First-principles data

Formula & System & Theory & Remark & Conduction band minimum below the vacuum level [eV] \\
\hline
Ga$_{4}$N$_{3}$Cl$_{3}$ & atomically thin sheet & HSE06@PBE & doubtful & 3.79 \\
TiSSe & sheet, on the lattice of SnSSe & DFT-HSE06 & doubtful & 5.26 \\
Bi$_{2}$SeTe$_{2}$ & atomically thin sheet, -1% uniaxial strain in its plane, at right angles to a shortest lattice vector & DFT-r2SCAN & doubtful & 4.82 \\
Mo$_{4}$S$_{3}$O$_{5}$ & atomically thin sheet & PBE0@PBE & doubtful & 3.63 \\
As$_{2}$S$_{3}$ & atomically thin sheet, -2% uniaxial strain in its plane, at right angles to a shortest lattice vector & PBE+D4 & - & 3.71 \\
SiP & atomically thin sheet, on the lattice of GeP & DFT-PBEsol & - & 4.21 \\
ordered W$_{0.25}$Mo$_{0.75}$S$_{2}$ & atomically thin sheet, +4.5% uniaxial strain along a shortest lattice vector, other dimensions held & DFT-r2SCAN & - & 4.68 \\
ordered InSe$_{0.5}$S$_{0.5}$ & atomically thin sheet & DFT-r2SCAN & doubtful & 4.27 \\
PbO & atomically thin sheet & DFT-PBE & - & 1.96 \\
Sb$_{2}$S$_{3}$ & atomically thin sheet & DFT-HSE06 & - & 4.91 \\
Sb2Te3 & sheet, +1% biaxial strain in its plane & DFT-r2SCAN & - & 4.21 \\
WMoS$_{3}$Se & atomically thin sheet, -0.8% uniaxial strain in its plane, at right angles to a shortest lattice vector & PBE0@PBE & doubtful & 3.52 \\
BiInSe$_{3}$ & atomically thin sheet, +3% biaxial strain in its plane & PBE+rVV10L & doubtful & 5.06 \\
In5GaSe6 & sheet, +0.75% biaxial strain in its plane & DFT-PBEsol & doubtful & 4.47 \\
BiCl$_{3}$ & atomically thin sheet & DFT-PBE & - & 3.97 \\
CuNiO$_{4}$ & atomically thin sheet, +2% biaxial strain in its plane & DFT-r2SCAN & - & 7.94 \\
SnSb2Te4 & sheet, +0.8% biaxial strain in its plane & PBE+SOC & - & 4.56 \\
ZrPtSe$_{2}$Te$_{2}$ & atomically thin sheet & DFT-HSE06 & doubtful & 4.41 \\
ScInSe$_{2}$Te & atomically thin sheet & DFT-HSE06 & doubtful & 4.52 \\
Bi$_{3}$AsSe$_{3}$Te$_{3}$ & atomically thin sheet & DFT-PBE & doubtful & 4.75 \\
GeC & sheet, +0.8% uniaxial strain along a shortest lattice vector & MS2 & - & 2.66 \\
WSTe & sheet, +1% biaxial strain in its plane & DFT-PBE & doubtful & 3.22 \\
ordered W$_{0.5}$Mo$_{0.5}$O$_{3}$ & atomically thin sheet & revPBE & doubtful & 6.91 \\
ZrPtS$_{4}$ & atomically thin sheet & HSE06@PBE & - & 4.90 \\